Calculated properties

PBEsol gives the band of the torsion of OH bonded to Mo (the lower in wavenumber of 2 such; one mode per cell) at the reacting site after the step O-MoCl3(OH)* + H2O → O-MoCl2(OH)2* + HCl (earlier: MoCl5 binds at O-H and loses Cl as HCl, then H2O replaces the grafted group's Cl with OH, releasing HCl) on alpha-cristobalite SiO2 (101) surface carrying 4.9 × 10¹⁴ single silanols/cm² (1.6 nm² cell) (remark: such values missed their lab check in r2SCAN+rVV10; the product may have lower forms) a harmonic frequency ω of 463 cm⁻¹.